At the AM05 level, a neutral nickel-site vacancy (4-fold site) in TiCoNi₂Si₂ (No. 11) (24-atom supercell, referenced to the pure elements) (remark: doubtful: it includes the strain energy of another functional's geometry) shows a ΔEf of 2.05 eV.
According to PET-OMAD-S (machine-learned potential), CaRu₂Ga₃ (1 1 0) (No. 63) (12.1 Å thick film) has a surface energy per unit area of 1.39 J/m2.
According to GGA-PBEsol, substitutional germanium on the bismuth site in Ti₆PdBi (No. 200) (substitution level 1/4) has a ΔE_sub of -1.38 eV.
At the TM level, BiSb₅Se₉ (No. 8) shows a calculated band gap of 0.22 eV.
At the r2SCAN+rVV10 level, Ir substituting for Ag in chalcopyrite AgInS2 (I-42d) (1 in 8) (remark: doubtful: the moment doesn't fit the electron count, so bands are partly filled on this k-mesh) shows a net μ_spin per cell of 1.258 μB and a maximum site-projected spin moment of 0.650 μB.
At the PET-OMat-S (machine-learned potential) level, Y₂Co₃Ge (No. 194) shows a volume of 15.9 Å³ per atom.
According to r2SCAN+rVV10, FeZn (1 1 0) (No. 123) (7.1 Å thick film) has a work function Φ of 4.44 eV.
According to r²SCAN, HgBa2CuO4 (P4/mmm) has a D(E) averaged from about 0.4 eV below to about 0.4 eV above EF of 0.106 states/eV per atom.
According to GGA-PBEsol, Ge substituting for In in CuAu-ordered CuInS2 (P-4m2) (1 in 8) (remark: doubtful) has a ΔE_sub of 1.31 eV.
At the GGA-PBEsol level, K₂HOBr (No. 11) shows a calculated band gap of 3.59 eV.
According to GGA-PBEsol, SrNiAl₂ (No. 63) has a D(E) averaged from about 0.4 eV below to about 0.4 eV above EF of 0.515 states/eV per atom.
According to GGA-PBEsol, substitutional zirconium on the hafnium site in HfTaC₂ (No. 166) (substitution level 1/7) has a D(E) averaged from about 0.4 eV below to about 0.4 eV above EF of 0.268 states/eV per atom.
According to HSE, Cs₂PdTeO₆ (No. 164) has a calculated largest energy gap near the Fermi level of 3.703 eV and a calculated E_gap (HOMO-LUMO) of 3.703 eV.
According to GGA-PBEsol, Ba₂UMnS₂O₄ (No. 139) has a crystallographic density Dx of 6.229 g/cm3, a mean nearest-neighbour distance of 2.313 Å, a unit-cell parameter a of 6.062 Å, a c-axis length of 10.10 Å, a mean O–neighbor distance (2 nearest neighbors) of 2.143 Å and a mean S–neighbor distance (2 nearest neighbors) of 2.524 Å.
At the LDA level, the (11-20) surface of Sr2Zn2GeSn (P-6m2) (8.9 Å film) (remark: doubtful: it includes the strain energy of another functional's geometry) shows a surface energy per unit area of 0.93 J/m2.
According to PET-MAD-S 1.6 (machine-learned potential), substitutional sulfur on the selenium site in La₅CSe₄ (No. 79) (substitution level 1/12) has a ΔE_sub of -0.33 eV.
At the WC level, HgZn2CdS4 (Pm) shows a volume of 21.8 Å³ per atom.
According to PET-OMat-S (machine-learned potential), Ta substituting for Ti in TiPt7 (C2/m) (1 in 4) has a ΔE_sub of 0.44 eV.
At the rMS-RPBEl level, substitutional yttrium on the vanadium site in ilmenite-type CuVO₃ (No. 148) (substitution level 1/8) (remark: doubtful: it includes the strain energy of another functional's geometry) shows a ΔE_sub of -1.35 eV.
According to r²SCAN, a neutral magnesium-site vacancy (12-fold site) in Mg₂ZrRh (No. 99) (32-atom supercell, referenced to the pure elements) has a ΔEf of 1.46 eV.
At the LDA level, ZrMn₆AlSn₅ (No. 187) shows a D(E) averaged from about 0.4 eV below to about 0.4 eV above EF of 0.741 states/eV per atom, a spin polarisation near the Fermi level of 15.41 % and a maximum site-projected spin moment of 2.043 μB.
At the MACE-MPA-0 (machine-learned potential) level, LaSc₂Al₃ (1 1 0) (No. 123) (12.2 Å thick film) shows a surface energy per unit area of 1.06 J/m2.
At the GGA-PBEsol level, CoNi₂Se₄ (No. 12) shows a volume of 15.6 Å³ per atom.
At the GGA-PBEsol level, Y₂MnAsO₈ (1 0 0) (No. 119) (3.5 Å thick film) shows an electron affinity χ of 4.65 eV.
According to r²SCAN, Ca₂ScO₃ (0 0 1) (No. 71) (4.9 Å thick film) has a surface energy per unit area of 0.99 J/m2.
According to r²SCAN, Np₂Se₅ (0 0 1) (No. 137) (5.2 Å thick film) (remark: doubtful: the k-mesh, or the interpolation on it, may be too coarse) has a magnetic moment of 1.05 μ_B/atom.
According to SevenNet-l3i5 (machine-learned potential), substitutional tin on the zirconium site (site 3 of 3) in HfZr₅N₅ (No. 2) (substitution level 1/15) has a ΔE_sub of 4.15 eV.
According to r²SCAN, substitutional gold on the nickel site (site 1 of 2) in Co₇PdNi₂ (No. 156) (25% Au doping) has a unit-cell parameter a of 2.555 Å, a c-axis length of 20.57 Å, an average bond length at the dopant site (12 nearest neighbors) of 2.678 Å and a lattice volume change on a per-atom basis of 3.974 %.
According to MGGAC, VPt5Ni6 (Immm) has a D(E) averaged from about 0.4 eV below to about 0.4 eV above EF of 1.187 states/eV per atom.
According to r²SCAN, a neutral Hf vacancy (site 1 of 3) in Hf3TaAl2C2 (P3m1) (32-atom cell) has a D(E) averaged from about 0.4 eV below to about 0.4 eV above EF of 0.332 states/eV per atom.
At the GGA-PBEsol level, Y₇TaIr₆Au₂ (No. 139) (intermediate pair configuration) (remark: doubtful) shows a pair association energy (negative favors association) of -0.016 eV.
According to HISS, HgZn₃S₄ (No. 156) has a calculated band gap of 2.33 eV.